Computed values

r²SCAN+D3(BJ)-ATM run on tetragonal ordered Mg0.2Zn0.8O (space group I4/mmm), (110) face, 4.3 Å thin film finished: ionization potential (IP) = 5.10 eV
SevenNet-0 (machine-learned potential) run on orthorhombic PdAuSn8 (space group C222) finished: formation energy per atom = -0.18 eV/atom
WC run on tetragonal LaNiBN (space group P4/nmm), S_N, with 12.5% sulfur finished: electronic density of states near the Fermi level (within about 0.4 eV) = 0.415 states/eV per atom
r²SCAN+D3(BJ)-ATM+SOC run on rhombohedral Hf2Ti3CN4 (space group R-3m), W_Ti (site 2 of 2), 1 out of 12 finished: electronic density of states near the Fermi level (within about 0.4 eV) = 0.364 states/eV per atom